Calculated properties

orthorhombic Pt₂Li₂H₅ (Imma)
functional: DFT-r2SCAN
first-step weight loss due to H₂ release: 0.11 %